compound & space group & method & result \\
\hline
K$_{3}$SmGa$_{3}$B$_{12}$S$_{12}$I & P6$_{3}$22 & r²SCAN shifted to the HSE06 gap & n(E ⊥ c) at 589 nm 2.13; real part of the refractive index for E ∥ c at 589 nm 2.17 \\
spinel CdSc$_{2}$S$_{4}$ & - & r²SCAN with spin–orbit coupling & valence-band spin-orbit splitting Δ$_{SO}$ 0.087 eV; SOC-induced valence-band spin splitting 0.00 meV; valence-band spin-splitting strength α$_{v}$ 0.00 eV Å; conduction band spin-splitting energy 0.00 meV; spin-splitting parameter α of the conduction band 0.00 eV Å \\
rock-salt TbS & - & r²SCAN & mean atoms-in-molecules (AIM) basin volume for Tb 16.8 Å³; mean atoms-in-molecules (AIM) basin volume for S 25.7 Å³ \\
Ta3AlB4 & Pmmm & r²SCAN & atomic volume 10.8 Å³/atom \\
Ca$_{5}$TaN$_{4}$F$_{2}$ & Amm2 & r²SCAN & zz component of the Ta electric-field-gradient tensor in its principal axis system 1.69 ×10²¹ V/m²; Ta-site field-gradient asymmetry parameter 0.67; abs(C$_{Q}$) for Ta 130 MHz; highest Ta NQR frequency 26.5 MHz; zz component of the F electric-field-gradient tensor in its principal axis system 1.57 ×10²¹ V/m²; F-site field-gradient asymmetry parameter 0.94 \\
Y$_{4}$Cu$_{3}$In & R-3m & r²SCAN & CIELAB lightness 71; a* 4; b* 2; metric chroma C*$_{ab}$ 4 \\
Ti$_{2}$NbGe & P4/mmm & r²SCAN & bare intraband plasma frequency ħω_p 4.30 eV; minimum unscreened plasma energy over polarizations 4.15 eV; lowest plasmon energy ħω_pl 18.93 eV; negative of the ratio of the real to the imaginary part of the permittivity at 633 nm 0.02; solar absorptance α$_{s}$ (opaque) 40 %; visible light transmittance of a 10 nm film 18 % \\
YAgTe$_{2}$ & P3m1 & r²SCAN+rVV10 & linear pressure coefficient of E$_{g}$ -54.4 meV/GPa; calculated slope of E$_{g}$ versus the natural logarithm of volume 2.68 eV; calculated volume deformation potential of the minimum direct band gap 1.00 eV; modulus of hydrostatic compression 49.3 GPa \\